Computed values

PET-OMAD-S (machine-learned potential) predicts that In3PAsSb (Pm) (+1% biaxial strain in the (001) plane) has a volume of 29.6 Å³ per atom.
SevenNet-0 (machine-learned potential) gives ScTiTaO6 (P-31c) a volume of 11.7 Å³ per atom.
r2SCAN gives Ni7Pd2 (P-62m) a volume of 11.8 Å³ per atom.
SevenNet-0 (machine-learned potential) predicts that Ge3Nb3N4O6 (Amm2) has a volume of 12.2 Å³ per atom.
PBEsol gives CaRhF6 (R-3) (remark: doubtful) a volume of 15.4 Å³ per atom.
PBEsol predicts that Ba2OsP2 (I4/mmm) (at 2 GPa) has a volume of 27.8 Å³ per atom.
r2SCAN gives TiPdSi2 (P4/mmm) (+1% biaxial strain in the (001) plane) a volume of 14.2 Å³ per atom.
PBEsol predicts that InPbSb (P63mc) (+1.5% biaxial strain in the (0001) plane) has a volume of 30.9 Å³ per atom.